Calculated properties

## α-cristobalite SiO2(101) with 4.9 F per nm², ligand transfer F* + Si(CH3)3(NMe2) → NMe2* + SiF(CH3)3, which hands NMe2 to a top Si atom (originally bonded to 3 O and 1 F), 1.63 nm² cell
RPBE//r²SCAN+rVV10 results
remark: r2SCAN+rVV10 missed its lab check on barriers
activation barrier (from the start of the path): 1.82 eV

## H/Ge(110) at a coverage of one H on every top-layer Ge atom, etch step (*Ge)(*GeH)GeI2 + HI(g) → (*Ge)GeI3 + *GeH2 (HI breaking the Ge-Ge chain bond; once the site has reacted with 1 HI), 1.36 nm² surface cell
rev-vdW-DF2//r²SCAN+rVV10 results
remark: r2SCAN+rVV10 missed its lab check on barriers; a higher saddle may lie on the way; a lower path may exist; other bonds change too; the saddle covers only a later part of the step
activation barrier (from the adsorbed state): 0.54 eV
transition-state energy (relative to the separated reactants): 0.26 eV
overall barrier (largest rise from any state to a later one): 0.54 eV

## Si(111), with one OH on each top Si atom, reaction O-H* + AlMe3 → O-AlMe2* + CH4 (first ligand exchange), 1.15 nm² supercell
HSE06-D3(BJ)//r²SCAN+rVV10 with a CCSD(T) cluster correction results
remark: r2SCAN+rVV10 missed its lab check on barriers
activation barrier (from the adsorbed state): 0.61 eV
transition-state energy (relative to the separated reactants): -0.56 eV
reverse barrier (from the adsorbed products): 1.68 eV

## β-Si₃N₄(0001) with surface group densities of 6.0 nm⁻² for NH₂ and 6.0 nm⁻² for NH, etch step (*N)2(*NH)Ge(NH2) + HF(g) + H2O(g) → (*N)2(*NH)GeF + H2O(g) + NH3(g) (HF replacing NH2, with H2O as the proton's relay; Ge in place of the reacting Si atom), 1.50 nm² surface cell
r²SCAN+rVV10 results
remark: this method missed its lab check on barriers
activation barrier (from the adsorbed state): 0.93 eV